Computed values

1. (101) face of α-cristobalite (SiO<sub>2</sub>) bearing 4.9 single silanols (≡Si–OH) per square nanometre, reaction O-WF5* + MeNH2 → O-WF4(NHMe)* + HF (co-reactant's ligand exchange; following O-H* + WF6 → O-WF5* + HF; the grafted W is bonded to one O of the surface), 1.63 nm² cell: r2SCAN+rVV10 (remark: this method missed its lab check on barriers; a higher saddle may lie on the way) activation barrier (from the adsorbed state) 1.00 eV, transition-state energy (relative to the separated reactants) -0.10 eV, reverse barrier (from an intermediate) 0.94 eV, overall barrier (largest rise from any state to a later one, desorption included) 1.12 eV